First-principles data

Q: What does rev-vdW-DF2 give for CO release from adsorbed Rh(acac)(CO)₂, leaving Rh(acac)(CO)* and CO*, over Rh(211) at a precoverage of 5.6 CH₃ per nm² (1.78 nm² cell, acac: acetylacetonate)?
A: The Rh-C separation at the saddle point for the dissociating bond is 2.49 Å, the magnitude of the imaginary frequency at the transition state in the rigid-slab approximation is 182 cm^-1, the Bader charge on the adsorbate in the transition state (net) is -0.73 e and the ZPE(TS) − ZPE(reactant state) is -0.03 eV.